First-principles data

ScPt2Al2 in P21/m
functional: r²SCAN
reflectance (450 nm): 45 %
reflectance (550 nm): 51 %
reflectance (633 nm): 53 %
reflectance (650 nm): 54 %

Sc3P2Te in #164
functional: r²SCAN
states at the Fermi level per eV per atom of its element (Sc 3d): 0.44
states at the Fermi level per eV per atom of its element (P 3p): 0.035
states at the Fermi level per eV per atom of its element (Te 5s): 0.003
states at the Fermi level per eV per atom of its element (Te 5p): 0.051

ZrY2CaAs4 in #10
functional: r²SCAN
absorption of a small sphere in water (400 to 700 nm): 14 μm²/μm³
absorption of a small sphere in water (700 to 1350 nm): 4.8 μm²/μm³

ordered Ta0.5Nb0.5Te2 in #187
functional: r2SCAN+rVV10
permittivity at 633 nm (ε1): 13
permittivity at 633 nm (ε2): 6.2